Calculated properties

amorphous InGaZnO4 of low density (4.75 g/cm³), O atom (bonded to 2 In and 1 Ga; 2.88 Å from the defect) at an O vacancy (charge +2; the missing O was bonded to 1 In and 2 Ga; nearest metals Ga at 1.9 Å, Ga at 2.0 Å, In at 2.4 Å, Ga at 3.3 Å and Ga at 3.5 Å) / LAK on r²SCAN geometries (remark: such values missed their lab check; a learned potential made the glass) / ¹⁷O quadrupole coupling constant (C_Q) 4.97 MHz